First-principles data

CdSn₄Se₅ (I4/m); DFT (PBEsol) (remark: without LO-TO splitting); ω_max(Γ) 137 cm⁻¹
TlHfSe₂Cl (P2₁/m), point defect Sb_Se (3-fold site), sublattice concentration 1/16; DFT (r2SCAN); length of lattice vector a 8.704 Å; unit-cell parameter b 3.870 Å; unit cell dimension c 8.944 Å; avg. dopant–NN distance (3 neighbors) 2.921 Å; lattice volume change on a per-atom basis -0.022 %
HfZrMoZn (P4mm), vanadium-on-zirconium substitution, sublattice concentration 1/8; DFT (PBEsol); substitutional energy 0.63 eV
Na₃Ca₃AlP₄ (P6₃mc), point defect Se_P (4-fold site), sublattice concentration 1/16; DFT (PBEsol); computed maximum gap around the Fermi energy 1.072 eV; computed HOMO-LUMO gap 0.000 eV
cubic Sc2O3 (Ia-3), W substituting for Sc (site 1 of 2), 1 in 16; HSE12s; computed maximum gap around the Fermi energy 3.232 eV; computed HOMO-LUMO gap 2.618 eV; net spin magnetisation per cell 3 μ_B; largest on-site spin moment 1.724 μ_B; vs experimental value: undoped Sc2O3 (Ia-3): band gap = 6.0 eV (approximate)
iron difluoride (FeF₂), thin (001)-oriented layer, ~10 Å thick, outermost F replaced by Br; hybrid DFT (HSE06) (remark: doubtful: the result may owe much to the strain of another method's geometry); E_vac − E_CBM 3.68 eV
Sr₂UCu₂S₅ (C2/m); PBEsol+SOC (remark: doubtful: the moment doesn't fit the electron count, so bands are partly filled on this k-mesh); largest on-site spin moment 1.613 μ_B; highest atom-resolved orbital moment m_L in absolute value 1.991 μ_B
TiV₃In₂ (Amm2); PET-OMat-S (machine-learned potential); bulk modulus B 115 GPa